Calculated properties

DFT-r2SCAN predicts that a Ta interstitial (Taᵢ) in monoclinic HfO₂ in P2₁/c (in the q = +1 charge state) (remark: such values missed their lab check, which had only other elements; the frozen core may make Hf's shifts 10 to 20% too large) has an initial-state chemical shift of the hafnium 4f binding energy for one atom 2.6 Å from the centre of the defect, referenced to the perfect lattice of -0.66 eV, an initial-state chemical shift of the hafnium 4f binding energy for one atom 2.7 Å from the centre of the defect, referenced to the perfect lattice of -0.45 eV, an initial-state chemical shift of the hafnium 4f binding energy for one atom 2.8 Å from the centre of the defect, referenced to the perfect lattice of 0.03 eV, an initial-state Hf 4f BE shift vs. pristine bulk (one atom at 2.9 Å from the defect center, lower-valued of 2 distinct environments there) of -0.10 eV, an initial-state Hf 4f core-level shift (CLS, binding-energy scale) from pristine bulk for one atom in the shell 2.9 Å from the defect center, higher in value of the shell's 2 site classes of 0.00 eV and an initial-state Hf 4f BE shift vs. pristine bulk (one atom at 3.3 Å from the defect center, lower-valued of 2 distinct environments there) of 0.20 eV. DFT-r2SCAN predicts that the Al–H complex (Al_Hf–Hᵢ) in monoclinic ordered Hf₀.₅Zr₀.₅O₂ in Pc (-2 charge state, polar o-phase, Hf and Zr ordered on alternate (001) planes) (remark: such values missed their lab check, which had only other elements) has an initial-state chemical shift of the hafnium 4f binding energy for one atom 2.5 Å from the centre of the defect, referenced to the perfect lattice of -0.04 eV, an initial-state chemical shift of the zirconium 3d binding energy for one atom 2.6 Å from the centre of the defect, referenced to the perfect lattice of -0.43 eV, an initial-state chemical shift of the hafnium 4f binding energy for one atom 2.8 Å from the centre of the defect, referenced to the perfect lattice of -0.43 eV, an initial-state chemical shift of the zirconium 3d binding energy for one atom 3.3 Å from the centre of the defect, referenced to the perfect lattice of -0.42 eV and an initial-state chemical shift of the hafnium 4f binding energy for one atom 3.7 Å from the centre of the defect, referenced to the perfect lattice of -0.11 eV.